Calculated properties

formula	symmetry	method	result
MgO₂₁P₆Ta₂	P2₁/c	r2SCAN	average Mg Bader charge 1.80 e; average Ta Bader charge 3.19 e; average P Bader charge 3.91 e; average O Bader charge -1.51 e
AgNiSn₄Sr₂	Amm2	r2SCAN	average Sr Bader charge 1.40 e; average Ni Bader charge -0.57 e; average Ag Bader charge -0.66 e; average Sn Bader charge -0.39 e
La₅SrTe₈	I4̄	r2SCAN+rVV10	average Sr Bader charge 1.45 e; average La Bader charge 1.67 e; average Te Bader charge -1.22 e
NbNi₂Ti	P4/mmm	r2SCAN	average Ti Bader charge 1.37 e; average Nb Bader charge 0.82 e; average Ni Bader charge -1.09 e